Relaxed structures from a DFT study of these cases:
- tricarbonyl(trimethylenemethane)ruthenium adsorbed on β-Si3N4(0001) with 6.0 Cl and 6.0 NH per nm²
- the reaction Ru(tmm)(CO)3 → Ru(tmm)(CO)2* + CO (Ru(tmm)(CO)3 = tricarbonyl(trimethylenemethane)ruthenium) on β-Si3N4(0001) with 6.0 Cl and 6.0 NH per nm²

They can include metastable forms and reference structures, such as a clean host or a free molecule. Learned potentials proposed many of the starting structures, and made any amorphous part.

A slab (C7Cl9H33N60O3RuSi45), relaxed in r2SCAN+rVV10 with the first 60 atoms held:
158
Lattice="13.1581 0 0 -6.5791 11.3953 0 0 0 30" pbc="T T F"
H 10.907 0.976 6
H 6.859 1.361 6
H 1.971 1.461 6
H 4.328 4.775 6
H 0.28 5.159 6
H 8.55 5.26 6
H -2.251 8.573 6
H 6.859 8.958 6
H 1.971 9.058 6
H 4.546 1.866 6.36
H -0.657 2.727 6.36
H 9.268 3.005 6.359
H -2.033 5.664 6.36
H 5.922 6.525 6.36
H 2.69 6.803 6.359
H 4.546 9.463 6.36
H -0.657 10.323 6.36
H -3.89 10.602 6.359
N 8.772 0 7.197
Si 10.487 0.212 7.197
Si 7.731 1.378 7.197
Si 1.52 2.207 7.197
N -0.203 2.392 7.197
N 4.609 2.426 7.197
N 8.752 2.779 7.197
N 2.193 3.798 7.197
Si 3.908 4.011 7.197
Si 1.152 5.177 7.197
Si 8.099 6.006 7.197
N -1.97 6.225 7.197
N 6.376 6.19 7.197
N 2.173 6.577 7.197
N -4.386 7.597 7.197
Si -2.672 7.809 7.197
Si 7.731 8.975 7.197
Si 1.52 9.804 7.197
N -0.203 9.989 7.197
N 4.609 10.023 7.197
N -4.406 10.375 7.197
N 4.386 0 8.649
N 10.985 1.02 8.649
N 1.97 1.372 8.649
N 6.782 1.406 8.649
Si 5.059 1.591 8.649
Si -1.152 2.42 8.649
Si 9.251 3.586 8.649
N -2.193 3.798 8.649
N 4.406 4.818 8.649
N 0.203 5.205 8.649
N 8.549 5.171 8.649
Si -1.52 5.39 8.649
Si 5.427 6.218 8.649
Si 2.672 7.384 8.649
N 4.386 7.597 8.649
N -2.173 8.617 8.649
N 1.97 8.969 8.649
N 6.782 9.003 8.649
Si 5.059 9.188 8.649
Si -1.152 10.017 8.649
Si -3.908 11.183 8.649
N 8.772 0 10.105
Si 10.489 0.206 10.099
Si 7.736 1.384 10.099
Si 1.512 2.209 10.098
N -0.215 2.389 10.098
N 4.618 2.418 10.098
N 8.754 2.79 10.098
N 2.193 3.798 10.106
Si 3.909 4.003 10.099
Si 1.157 5.183 10.097
Si 8.092 6.007 10.099
N -1.961 6.217 10.098
N 6.364 6.186 10.097
N 2.176 6.588 10.097
N -4.386 7.597 10.105
Si -2.67 7.802 10.098
Si 7.736 8.98 10.098
Si 1.512 9.806 10.098
N -0.215 9.986 10.098
N 4.617 10.016 10.097
N -4.403 10.387 10.098
N 0.207 5.19 11.55
N 1.983 8.981 11.55
N 6.786 8.986 11.55
N 4.386 0 11.648
N 10.969 1.025 11.551
N 1.981 1.383 11.551
N 6.786 1.39 11.552
Si 5.07 1.587 11.558
Si -1.162 2.414 11.558
Si 9.248 3.597 11.559
N -2.194 3.799 11.647
N 4.389 4.823 11.551
N 8.559 5.181 11.552
Si -1.511 5.386 11.558
Si 5.419 6.211 11.557
Si 2.672 7.396 11.555
N 4.387 7.597 11.643
N -2.189 8.621 11.551
Si 5.07 9.184 11.556
Si -1.16 10.009 11.558
Si -3.91 11.193 11.558
N -0.144 2.396 12.923
N 4.577 2.479 12.923
N 8.724 2.724 12.924
N 6.434 6.19 12.923
N -2.004 6.276 12.923
N 2.149 6.523 12.919
N -0.141 9.988 12.922
N 4.577 10.074 12.92
N -4.437 10.32 12.921
Si 10.466 0.217 12.993
Si 7.737 1.356 12.994
Si 1.535 2.224 12.991
Si 3.885 4.018 12.993
Si 1.159 5.158 12.989
Si 8.113 6.02 12.995
Si -2.696 7.815 12.993
Si 7.733 8.952 12.993
Si 1.538 9.819 12.993
N 8.773 -0.001 13.062
N 2.192 3.799 13.063
N 8.77 7.596 13.059
H 4.578 1.951 13.786
H -0.6 2.663 13.787
H 9.18 2.99 13.789
H -2.029 5.74 13.782
H 5.979 6.463 13.785
H 2.604 6.789 13.783
H 4.592 9.551 13.787
H -0.598 10.25 13.786
H -3.977 10.579 13.784
Cl 10.974 1.086 14.798
Cl 2.042 1.341 14.792
Cl 6.723 1.35 14.798
Cl 4.384 4.892 14.803
Cl 8.625 5.148 14.794
Cl 0.144 5.17 14.788
Cl -2.194 8.697 14.797
Cl 2.047 8.943 14.797
Cl 6.722 8.95 14.794
O -2.108 3.84 16.735
H 1.637 4.311 17.097
H 2.506 2.726 17.415
C -1.342 3.358 17.438
O -6.386 11.24 17.388
C 1.81 3.477 17.766
C 0.067 0.882 17.853
Ru -0.069 2.617 18.653
H 0.398 5.419 18.929
C 1.653 3.666 19.173
C 0.6 4.556 19.552
H 2.448 1.706 19.651
C 11.826 2.156 20.011
C 1.749 2.474 19.956
H 0.356 4.659 20.602
O 11.101 1.903 20.86
H 1.53 2.526 21.015

A slab (C7Cl9H33N60O3RuSi45), relaxed in r2SCAN+rVV10 with the first 60 atoms held:
158
Lattice="13.1581 0 0 -6.5791 11.3953 0 0 0 30" pbc="T T F"
H 10.907 0.976 6
H 6.859 1.361 6
H 1.971 1.461 6
H 4.328 4.775 6
H 0.28 5.159 6
H 8.55 5.26 6
H -2.251 8.573 6
H 6.859 8.958 6
H 1.971 9.058 6
H 4.546 1.866 6.36
H -0.657 2.727 6.36
H 9.268 3.005 6.359
H -2.033 5.664 6.36
H 5.922 6.525 6.36
H 2.69 6.803 6.359
H 4.546 9.463 6.36
H -0.657 10.323 6.36
H -3.89 10.602 6.359
N 8.772 0 7.197
Si 10.487 0.212 7.197
Si 7.731 1.378 7.197
Si 1.52 2.207 7.197
N -0.203 2.392 7.197
N 4.609 2.426 7.197
N 8.752 2.779 7.197
N 2.193 3.798 7.197
Si 3.908 4.011 7.197
Si 1.152 5.177 7.197
Si 8.099 6.006 7.197
N -1.97 6.225 7.197
N 6.376 6.19 7.197
N 2.173 6.577 7.197
N -4.386 7.597 7.197
Si -2.672 7.809 7.197
Si 7.731 8.975 7.197
Si 1.52 9.804 7.197
N -0.203 9.989 7.197
N 4.609 10.023 7.197
N -4.406 10.375 7.197
N 4.386 0 8.649
N 10.985 1.02 8.649
N 1.97 1.372 8.649
N 6.782 1.406 8.649
Si 5.059 1.591 8.649
Si -1.152 2.42 8.649
Si 9.251 3.586 8.649
N -2.193 3.798 8.649
N 4.406 4.818 8.649
N 0.203 5.205 8.649
N 8.549 5.171 8.649
Si -1.52 5.39 8.649
Si 5.427 6.218 8.649
Si 2.672 7.384 8.649
N 4.386 7.597 8.649
N -2.173 8.617 8.649
N 1.97 8.969 8.649
N 6.782 9.003 8.649
Si 5.059 9.188 8.649
Si -1.152 10.017 8.649
Si -3.908 11.183 8.649
N 8.772 0 10.105
Si 10.489 0.205 10.098
Si 7.736 1.384 10.097
Si 1.512 2.209 10.098
N -0.214 2.389 10.097
N 4.618 2.419 10.098
N 8.755 2.79 10.097
N 2.193 3.799 10.105
Si 3.909 4.004 10.099
Si 1.157 5.182 10.098
Si 8.091 6.008 10.098
N -1.962 6.217 10.097
N 6.364 6.187 10.098
N 2.176 6.588 10.098
N -4.386 7.597 10.105
Si -2.67 7.803 10.098
Si 7.736 8.981 10.099
Si 1.512 9.806 10.099
N -0.214 9.985 10.098
N 4.618 10.015 10.098
N -4.404 10.387 10.098
N 1.982 1.383 11.55
N 6.786 1.39 11.549
N -2.189 8.622 11.55
N 4.386 0 11.647
N 10.969 1.025 11.551
Si 5.069 1.587 11.558
Si -1.161 2.413 11.556
Si 9.249 3.597 11.556
N -2.193 3.799 11.645
N 4.389 4.823 11.552
N 0.207 5.189 11.551
N 8.561 5.182 11.55
Si -1.509 5.385 11.556
Si 5.419 6.211 11.558
Si 2.669 7.395 11.558
N 4.386 7.597 11.648
N 1.982 8.981 11.552
N 6.786 8.987 11.552
Si 5.07 9.184 11.558
Si -1.16 10.01 11.558
Si -3.909 11.194 11.558
N -0.143 2.394 12.921
N 4.576 2.478 12.923
N 8.725 2.725 12.92
N 6.437 6.19 12.924
N -2.002 6.276 12.921
N 2.142 6.524 12.924
N -0.142 9.992 12.923
N 4.579 10.076 12.924
N -4.434 10.321 12.923
Si 10.466 0.22 12.993
Si 7.738 1.357 12.989
Si 1.535 2.224 12.99
Si 3.885 4.017 12.994
Si 1.156 5.155 12.993
Si 8.115 6.02 12.993
Si -2.694 7.815 12.99
Si 7.736 8.953 12.994
Si 1.536 9.82 12.994
N 8.773 0 13.06
N 2.192 3.799 13.06
N 8.771 7.596 13.06
H 4.57 1.948 13.786
H -0.6 2.659 13.784
H 9.181 2.989 13.784
H -2.002 5.749 13.784
H 5.98 6.453 13.787
H 2.599 6.788 13.787
H 4.58 9.549 13.787
H -0.598 10.261 13.786
H -3.973 10.581 13.786
Cl 10.967 1.099 14.797
Cl 2.046 1.346 14.79
Cl 6.722 1.355 14.788
Cl 4.388 4.89 14.801
Cl 8.626 5.146 14.797
Cl 0.144 5.15 14.797
Cl -2.19 8.696 14.789
Cl 2.041 8.949 14.801
Cl 6.729 8.952 14.801
C 4.393 0 17.247
H 5.394 1.919 17.442
H -1.021 9.572 17.448
H -0.037 11.123 17.421
H 3.559 1.994 17.468
H -3.491 9.674 17.483
H -4.342 11.302 17.501
C 4.455 1.394 17.567
C -1.003 10.65 17.552
C -3.415 10.749 17.593
Ru 4.43 0.004 19.326
C 5.913 0.773 20.257
C 3.05 0.89 20.311
C -2.198 9.75 20.294
O 6.82 1.242 20.771
O -2.228 8.742 20.832
O 2.206 1.432 20.861

A slab (C7Cl9H33N60O3RuSi45), relaxed in r2SCAN+rVV10 with the first 60 atoms held:
158
Lattice="13.1581 0 0 -6.5791 11.3953 0 0 0 30" pbc="T T F"
H 10.907 0.976 6
H 6.859 1.361 6
H 1.971 1.461 6
H 4.328 4.775 6
H 0.28 5.159 6
H 8.55 5.26 6
H -2.251 8.573 6
H 6.859 8.958 6
H 1.971 9.058 6
H 4.546 1.866 6.36
H -0.657 2.727 6.36
H 9.268 3.005 6.359
H -2.033 5.664 6.36
H 5.922 6.525 6.36
H 2.69 6.803 6.359
H 4.546 9.463 6.36
H -0.657 10.323 6.36
H -3.89 10.602 6.359
N 8.772 0 7.197
Si 10.487 0.212 7.197
Si 7.731 1.378 7.197
Si 1.52 2.207 7.197
N -0.203 2.392 7.197
N 4.609 2.426 7.197
N 8.752 2.779 7.197
N 2.193 3.798 7.197
Si 3.908 4.011 7.197
Si 1.152 5.177 7.197
Si 8.099 6.006 7.197
N -1.97 6.225 7.197
N 6.376 6.19 7.197
N 2.173 6.577 7.197
N -4.386 7.597 7.197
Si -2.672 7.809 7.197
Si 7.731 8.975 7.197
Si 1.52 9.804 7.197
N -0.203 9.989 7.197
N 4.609 10.023 7.197
N -4.406 10.375 7.197
N 4.386 0 8.649
N 10.985 1.02 8.649
N 1.97 1.372 8.649
N 6.782 1.406 8.649
Si 5.059 1.591 8.649
Si -1.152 2.42 8.649
Si 9.251 3.586 8.649
N -2.193 3.798 8.649
N 4.406 4.818 8.649
N 0.203 5.205 8.649
N 8.549 5.171 8.649
Si -1.52 5.39 8.649
Si 5.427 6.218 8.649
Si 2.672 7.384 8.649
N 4.386 7.597 8.649
N -2.173 8.617 8.649
N 1.97 8.969 8.649
N 6.782 9.003 8.649
Si 5.059 9.188 8.649
Si -1.152 10.017 8.649
Si -3.908 11.183 8.649
N 8.772 0 10.105
Si 10.488 0.205 10.097
Si 7.736 1.384 10.098
Si 1.512 2.21 10.098
N -0.215 2.388 10.098
N 4.617 2.418 10.098
N 8.755 2.79 10.098
N 2.193 3.799 10.105
Si 3.909 4.004 10.099
Si 1.156 5.182 10.099
Si 8.092 6.007 10.099
N -1.961 6.217 10.098
N 6.365 6.188 10.097
N 2.175 6.588 10.097
N -4.386 7.597 10.105
Si -2.669 7.802 10.099
Si 7.736 8.981 10.098
Si 1.512 9.806 10.098
N -0.215 9.985 10.098
N 4.617 10.016 10.097
N -4.404 10.387 10.097
N 10.969 1.025 11.55
N 1.982 1.384 11.55
N 4.389 4.824 11.55
N 4.386 0 11.648
N 6.786 1.389 11.551
Si 5.069 1.588 11.558
Si -1.16 2.413 11.558
Si 9.248 3.597 11.559
N -2.193 3.799 11.648
N 0.207 5.189 11.552
N 8.561 5.183 11.551
Si -1.51 5.386 11.559
Si 5.418 6.212 11.556
Si 2.67 7.395 11.556
N 4.385 7.597 11.644
N -2.19 8.621 11.552
N 1.982 8.98 11.55
N 6.786 8.988 11.551
Si 5.069 9.183 11.556
Si -1.16 10.009 11.558
Si -3.909 11.194 11.557
N -0.142 2.393 12.923
N 4.578 2.48 12.922
N 8.723 2.724 12.924
N 6.437 6.196 12.92
N -2.001 6.278 12.925
N 2.144 6.525 12.922
N -0.142 9.987 12.923
N 4.576 10.074 12.92
N -4.436 10.322 12.921
Si 10.463 0.217 12.988
Si 7.735 1.357 12.993
Si 1.537 2.225 12.99
Si 3.888 4.02 12.994
Si 1.158 5.156 12.993
Si 8.114 6.021 12.995
Si -2.694 7.816 12.994
Si 7.735 8.954 12.992
Si 1.536 9.818 12.992
N 8.771 -0.001 13.059
N 2.194 3.799 13.06
N -4.387 7.598 13.061
H 4.581 1.954 13.787
H -0.595 2.673 13.784
H 9.174 2.994 13.789
H -2.013 5.746 13.787
H 5.976 6.445 13.786
H 2.608 6.782 13.784
H 4.574 9.545 13.783
H -0.6 10.249 13.787
H -3.972 10.58 13.782
Cl 10.965 1.096 14.789
Cl 2.05 1.348 14.792
Cl 6.724 1.351 14.798
Cl 4.389 4.901 14.793
Cl 8.623 5.148 14.794
Cl 0.148 5.152 14.797
Cl -2.194 8.698 14.798
Cl 2.047 8.946 14.798
Cl 6.726 8.959 14.801
O 10.961 3.723 16.747
H 12.406 0.202 17.089
H 1.059 0.24 17.383
C -1.398 3.279 17.44
O 2.406 3.734 17.395
C 0.065 0.471 17.746
C 1.448 3.299 17.843
Ru -0.116 2.53 18.638
H 10.851 0.724 18.94
C -0.159 0.513 19.156
H 1.943 0.801 19.606
C 11.707 0.979 19.552
C 0.933 1.023 19.926
C -0.332 3.86 19.993
H 11.51 1.137 20.605
O -0.463 4.626 20.832
H 0.792 1.184 20.987

A slab (C7Cl9H33N60O3RuSi45), relaxed in r2SCAN+rVV10 with the first 60 atoms held:
158
Lattice="13.1581 0 0 -6.5791 11.3953 0 0 0 30" pbc="T T F"
H 10.907 0.976 6
H 6.859 1.361 6
H 1.971 1.461 6
H 4.328 4.775 6
H 0.28 5.159 6
H 8.55 5.26 6
H -2.251 8.573 6
H 6.859 8.958 6
H 1.971 9.058 6
H 4.546 1.866 6.36
H -0.657 2.727 6.36
H 9.268 3.005 6.359
H -2.033 5.664 6.36
H 5.922 6.525 6.36
H 2.69 6.803 6.359
H 4.546 9.463 6.36
H -0.657 10.323 6.36
H -3.89 10.602 6.359
N 8.772 0 7.197
Si 10.487 0.212 7.197
Si 7.731 1.378 7.197
Si 1.52 2.207 7.197
N -0.203 2.392 7.197
N 4.609 2.426 7.197
N 8.752 2.779 7.197
N 2.193 3.798 7.197
Si 3.908 4.011 7.197
Si 1.152 5.177 7.197
Si 8.099 6.006 7.197
N -1.97 6.225 7.197
N 6.376 6.19 7.197
N 2.173 6.577 7.197
N -4.386 7.597 7.197
Si -2.672 7.809 7.197
Si 7.731 8.975 7.197
Si 1.52 9.804 7.197
N -0.203 9.989 7.197
N 4.609 10.023 7.197
N -4.406 10.375 7.197
N 4.386 0 8.649
N 10.985 1.02 8.649
N 1.97 1.372 8.649
N 6.782 1.406 8.649
Si 5.059 1.591 8.649
Si -1.152 2.42 8.649
Si 9.251 3.586 8.649
N -2.193 3.798 8.649
N 4.406 4.818 8.649
N 0.203 5.205 8.649
N 8.549 5.171 8.649
Si -1.52 5.39 8.649
Si 5.427 6.218 8.649
Si 2.672 7.384 8.649
N 4.386 7.597 8.649
N -2.173 8.617 8.649
N 1.97 8.969 8.649
N 6.782 9.003 8.649
Si 5.059 9.188 8.649
Si -1.152 10.017 8.649
Si -3.908 11.183 8.649
N 8.772 0 10.105
Si 10.488 0.205 10.098
Si 7.736 1.384 10.099
Si 1.512 2.209 10.097
N -0.214 2.389 10.097
N 4.618 2.419 10.098
N 8.754 2.79 10.097
N 2.193 3.799 10.105
Si 3.91 4.003 10.098
Si 1.157 5.183 10.098
Si 8.092 6.008 10.098
N -1.961 6.217 10.098
N 6.364 6.187 10.098
N 2.176 6.588 10.098
N -4.386 7.597 10.105
Si -2.669 7.803 10.099
Si 7.736 8.981 10.099
Si 1.513 9.806 10.099
N -0.214 9.985 10.098
N 4.618 10.015 10.098
N -4.403 10.386 10.097
N 10.968 1.026 11.55
N 1.983 1.383 11.547
N 4.387 -0.001 11.647
N 6.786 1.391 11.551
Si 5.07 1.586 11.558
Si -1.162 2.414 11.555
Si 9.248 3.597 11.557
N -2.194 3.799 11.646
N 4.39 4.823 11.551
N 0.207 5.187 11.551
N 8.561 5.182 11.551
Si -1.51 5.386 11.557
Si 5.419 6.212 11.558
Si 2.67 7.396 11.558
N 4.386 7.597 11.649
N -2.189 8.621 11.551
N 1.983 8.981 11.551
N 6.786 8.988 11.552
Si 5.07 9.185 11.558
Si -1.159 10.009 11.559
Si -3.908 11.193 11.556
N -0.142 2.395 12.918
N 4.577 2.477 12.924
N 8.722 2.726 12.922
N 6.437 6.191 12.923
N -2.001 6.277 12.923
N 2.142 6.523 12.923
N -0.141 9.99 12.923
N 4.579 10.078 12.922
N -4.433 10.321 12.921
Si 10.465 0.222 12.993
Si 7.735 1.357 12.995
Si 1.535 2.222 12.987
Si 3.886 4.016 12.991
Si 1.157 5.154 12.992
Si 8.116 6.021 12.993
Si -2.692 7.817 12.995
Si 7.737 8.954 12.994
Si 1.538 9.82 12.994
N 8.773 0.001 13.061
N 2.193 3.798 13.061
N -4.386 7.597 13.06
H 4.578 1.948 13.786
H -0.601 2.645 13.785
H 9.183 2.987 13.784
H -2.007 5.747 13.785
H 5.984 6.473 13.783
H 2.593 6.792 13.788
H 4.583 9.553 13.788
H -0.597 10.256 13.787
H -3.96 10.573 13.78
Cl 10.971 1.098 14.797
Cl 2.035 1.345 14.788
Cl 6.723 1.35 14.795
Cl 4.39 4.895 14.798
Cl 0.147 5.15 14.8
Cl 8.627 5.147 14.797
Cl -2.193 8.698 14.794
Cl 2.05 8.946 14.797
Cl 6.727 8.955 14.799
O -2.122 11.365 16.904
H 3.067 3.412 17.088
H 1.254 3.403 17.37
O 13.05 0.002 17.552
C 3.678 0.417 17.616
C 2.244 3.2 17.759
C 0.844 0.43 18.021
Ru 2.409 1.216 18.795
H 4.609 3.025 18.975
C 2.462 3.263 19.17
C 3.751 2.819 19.603
H 0.358 3.022 19.639
C 1.367 2.817 19.973
C -3.963 11.36 20.229
H 3.946 2.736 20.664
H 1.507 2.732 21.044
O -3.837 10.641 21.11

A slab (C7Cl9H33N60O3RuSi45), relaxed in r2SCAN+rVV10 with the first 60 atoms held:
158
Lattice="13.1581 0 0 -6.5791 11.3953 0 0 0 30" pbc="T T F"
H 10.907 0.976 6
H 6.859 1.361 6
H 1.971 1.461 6
H 4.328 4.775 6
H 0.28 5.159 6
H 8.55 5.26 6
H -2.251 8.573 6
H 6.859 8.958 6
H 1.971 9.058 6
H 4.546 1.866 6.36
H -0.657 2.727 6.36
H 9.268 3.005 6.359
H -2.033 5.664 6.36
H 5.922 6.525 6.36
H 2.69 6.803 6.359
H 4.546 9.463 6.36
H -0.657 10.323 6.36
H -3.89 10.602 6.359
N 8.772 0 7.197
Si 10.487 0.212 7.197
Si 7.731 1.378 7.197
Si 1.52 2.207 7.197
N -0.203 2.392 7.197
N 4.609 2.426 7.197
N 8.752 2.779 7.197
N 2.193 3.798 7.197
Si 3.908 4.011 7.197
Si 1.152 5.177 7.197
Si 8.099 6.006 7.197
N -1.97 6.225 7.197
N 6.376 6.19 7.197
N 2.173 6.577 7.197
N -4.386 7.597 7.197
Si -2.672 7.809 7.197
Si 7.731 8.975 7.197
Si 1.52 9.804 7.197
N -0.203 9.989 7.197
N 4.609 10.023 7.197
N -4.406 10.375 7.197
N 4.386 0 8.649
N 10.985 1.02 8.649
N 1.97 1.372 8.649
N 6.782 1.406 8.649
Si 5.059 1.591 8.649
Si -1.152 2.42 8.649
Si 9.251 3.586 8.649
N -2.193 3.798 8.649
N 4.406 4.818 8.649
N 0.203 5.205 8.649
N 8.549 5.171 8.649
Si -1.52 5.39 8.649
Si 5.427 6.218 8.649
Si 2.672 7.384 8.649
N 4.386 7.597 8.649
N -2.173 8.617 8.649
N 1.97 8.969 8.649
N 6.782 9.003 8.649
Si 5.059 9.188 8.649
Si -1.152 10.017 8.649
Si -3.908 11.183 8.649
N 8.772 0 10.105
Si 10.489 0.205 10.099
Si 7.736 1.384 10.098
Si 1.512 2.209 10.098
N -0.215 2.389 10.098
N 4.617 2.419 10.097
N 8.755 2.79 10.097
N 2.193 3.799 10.105
Si 3.909 4.004 10.097
Si 1.157 5.183 10.099
Si 8.091 6.008 10.098
N -1.962 6.217 10.098
N 6.364 6.187 10.098
N 2.176 6.588 10.098
N -4.386 7.597 10.105
Si -2.67 7.803 10.098
Si 7.735 8.981 10.099
Si 1.513 9.806 10.099
N -0.214 9.986 10.097
N 4.618 10.015 10.098
N -4.404 10.387 10.097
N 4.39 4.823 11.55
N 4.385 0 11.644
N 10.969 1.024 11.552
N 1.982 1.383 11.55
N 6.786 1.391 11.551
Si 5.069 1.586 11.555
Si -1.161 2.412 11.558
Si 9.249 3.597 11.557
N -2.193 3.799 11.648
N 0.207 5.188 11.551
N 8.561 5.182 11.55
Si -1.51 5.386 11.558
Si 5.418 6.212 11.558
Si 2.669 7.396 11.559
N 4.386 7.597 11.648
N -2.19 8.622 11.55
N 1.982 8.981 11.552
N 6.786 8.988 11.552
Si 5.069 9.185 11.559
Si -1.161 10.01 11.556
Si -3.909 11.194 11.556
N -0.143 2.391 12.923
N 4.576 2.476 12.92
N 8.722 2.725 12.921
N 6.437 6.192 12.924
N -2.001 6.279 12.922
N 2.144 6.523 12.924
N -0.143 9.995 12.92
N 4.577 10.076 12.925
N -4.434 10.323 12.921
Si 10.464 0.219 12.994
Si 7.735 1.357 12.992
Si 1.536 2.221 12.992
Si 3.884 4.014 12.988
Si 1.157 5.155 12.993
Si 8.116 6.023 12.991
Si -2.692 7.818 12.994
Si 7.738 8.955 12.993
Si 1.535 9.82 12.995
N 8.771 0.001 13.061
N 2.192 3.797 13.059
N -4.385 7.597 13.061
H 4.572 1.947 13.783
H -0.599 2.657 13.786
H 9.185 2.984 13.783
H -1.999 5.752 13.787
H 5.982 6.471 13.785
H 2.596 6.792 13.789
H 4.563 9.543 13.786
H -0.604 10.243 13.786
H -3.971 10.581 13.783
Cl 10.964 1.101 14.798
Cl 2.047 1.348 14.797
Cl 6.726 1.363 14.801
Cl 4.387 4.892 14.79
Cl 0.145 5.149 14.798
Cl 8.626 5.145 14.794
Cl -2.19 8.699 14.793
Cl 2.042 8.947 14.794
Cl 6.729 8.954 14.797
O 4.377 7.542 16.706
H 5.804 4.029 17.128
H 7.611 4.058 17.445
C 5.173 7.112 17.409
O -4.165 7.523 17.393
C 6.615 4.305 17.789
C 8.025 7.112 17.84
Ru 6.441 6.383 18.634
H 4.23 4.606 18.945
C 6.373 4.379 19.195
C 5.08 4.866 19.564
H 8.471 4.658 19.669
C 7.458 4.896 19.969
C 6.221 7.745 19.956
H 4.87 5.05 20.61
O 6.089 8.532 20.776
H 7.304 5.083 21.024

A slab (C7Cl9H33N60O3RuSi45), relaxed in r2SCAN+rVV10 with the first 60 atoms held:
158
Lattice="13.1581 0 0 -6.5791 11.3953 0 0 0 30" pbc="T T F"
H 10.907 0.976 6
H 6.859 1.361 6
H 1.971 1.461 6
H 4.328 4.775 6
H 0.28 5.159 6
H 8.55 5.26 6
H -2.251 8.573 6
H 6.859 8.958 6
H 1.971 9.058 6
H 4.546 1.866 6.36
H -0.657 2.727 6.36
H 9.268 3.005 6.359
H -2.033 5.664 6.36
H 5.922 6.525 6.36
H 2.69 6.803 6.359
H 4.546 9.463 6.36
H -0.657 10.323 6.36
H -3.89 10.602 6.359
N 8.772 0 7.197
Si 10.487 0.212 7.197
Si 7.731 1.378 7.197
Si 1.52 2.207 7.197
N -0.203 2.392 7.197
N 4.609 2.426 7.197
N 8.752 2.779 7.197
N 2.193 3.798 7.197
Si 3.908 4.011 7.197
Si 1.152 5.177 7.197
Si 8.099 6.006 7.197
N -1.97 6.225 7.197
N 6.376 6.19 7.197
N 2.173 6.577 7.197
N -4.386 7.597 7.197
Si -2.672 7.809 7.197
Si 7.731 8.975 7.197
Si 1.52 9.804 7.197
N -0.203 9.989 7.197
N 4.609 10.023 7.197
N -4.406 10.375 7.197
N 4.386 0 8.649
N 10.985 1.02 8.649
N 1.97 1.372 8.649
N 6.782 1.406 8.649
Si 5.059 1.591 8.649
Si -1.152 2.42 8.649
Si 9.251 3.586 8.649
N -2.193 3.798 8.649
N 4.406 4.818 8.649
N 0.203 5.205 8.649
N 8.549 5.171 8.649
Si -1.52 5.39 8.649
Si 5.427 6.218 8.649
Si 2.672 7.384 8.649
N 4.386 7.597 8.649
N -2.173 8.617 8.649
N 1.97 8.969 8.649
N 6.782 9.003 8.649
Si 5.059 9.188 8.649
Si -1.152 10.017 8.649
Si -3.908 11.183 8.649
N 8.772 0 10.105
Si 10.489 0.206 10.099
Si 7.736 1.384 10.098
Si 1.512 2.21 10.097
N -0.215 2.388 10.099
N 4.617 2.419 10.097
N 8.755 2.79 10.098
N 2.193 3.798 10.104
Si 3.909 4.004 10.098
Si 1.156 5.182 10.099
Si 8.092 6.007 10.098
N -1.962 6.217 10.098
N 6.365 6.187 10.098
N 2.176 6.588 10.098
N -4.386 7.597 10.105
Si -2.669 7.802 10.098
Si 7.736 8.98 10.097
Si 1.513 9.806 10.099
N -0.215 9.986 10.098
N 4.618 10.016 10.098
N -4.404 10.386 10.097
N 1.983 1.384 11.549
N 6.785 8.985 11.548
N 4.386 0.001 11.648
N 10.968 1.025 11.552
N 6.785 1.389 11.55
Si 5.069 1.588 11.557
Si -1.16 2.412 11.56
Si 9.249 3.596 11.558
N -2.193 3.798 11.649
N 4.389 4.825 11.55
N 0.207 5.187 11.551
N 8.563 5.181 11.55
Si -1.509 5.386 11.559
Si 5.419 6.212 11.557
Si 2.67 7.395 11.558
N 4.386 7.597 11.647
N -2.19 8.623 11.551
N 1.982 8.98 11.551
Si 5.069 9.184 11.558
Si -1.16 10.01 11.557
Si -3.91 11.194 11.556
N -0.141 2.39 12.925
N 4.579 2.482 12.922
N 8.72 2.725 12.923
N 6.438 6.189 12.922
N -1.998 6.28 12.924
N 2.143 6.523 12.922
N -0.143 9.988 12.922
N 4.578 10.076 12.924
N -4.437 10.32 12.92
Si 10.463 0.218 12.993
Si 7.734 1.355 12.992
Si 1.538 2.225 12.989
Si 3.886 4.02 12.993
Si 1.155 5.156 12.995
Si 8.117 6.019 12.992
Si -2.693 7.817 12.992
Si 7.736 8.95 12.987
Si 1.536 9.817 12.994
N 8.77 -0.001 13.059
N 2.193 3.799 13.059
N -4.385 7.595 13.058
H 4.58 1.954 13.785
H -0.593 2.66 13.79
H 9.182 2.984 13.785
H -1.993 5.753 13.788
H 5.981 6.454 13.785
H 2.594 6.794 13.787
H 4.564 9.546 13.787
H -0.6 10.252 13.786
H -3.977 10.58 13.783
Cl 10.964 1.101 14.794
Cl 2.056 1.343 14.789
Cl 6.722 1.349 14.797
Cl 4.387 4.898 14.797
Cl 0.146 5.148 14.796
Cl 8.627 5.148 14.798
Cl -2.2 8.7 14.799
Cl 2.047 8.947 14.795
Cl 6.719 8.942 14.786
O -0.248 2.56 17.116
O 4.546 9.671 17.098
H -4.837 9.616 17.197
H -4.12 11.307 17.23
C -0.168 1.57 17.685
C 5.298 10.318 17.67
C -4.705 10.547 17.732
Ru 6.568 11.335 18.674
C -4.728 10.538 19.16
H 2.462 1.219 19.308
H 7.361 8.654 19.259
C 7.515 9.609 19.746
C 1.879 0.434 19.774
C 11.941 0.436 20.069
H 1.753 0.506 20.847
H 7.367 9.626 20.818
O 11.25 0.722 20.936
